At the PBEsol level, the (100) surface of Ge2Te2S (space group Cmc21) (5.8 Å film) shows a mean distance to the nearest neighbour of 2.535 Å, a distance between the film's outermost nuclei of 4.216 Å and a shortest distance between two atoms of 2.252 Å.
According to N12, the point defect Sn_As (next to 1 Al, 1 Ga and 2 In) in AlGaInAs3 (space group C2) (sublattice concentration 1/18) (remark: doubtful: it includes the strain energy of another functional's geometry) has a substitution energy of 1.7 eV.
At the HSEsol level, Li substituting for Al in γ′-Ni3Al (space group Pm-3m) (1 in 8) shows a density of states within about 0.4 eV of the Fermi level of 0.234 states/eV per atom, a spin polarisation near the Fermi level of -21.26 %, a net spin moment of the cell of 9.585 μB and a largest spin moment on one atom of 0.530 μB.
According to r2SCAN+D3(BJ), the (010) surface of InAlBSb3 (space group Imm2) (4.2 Å film) has an ionization energy of 4.5 eV.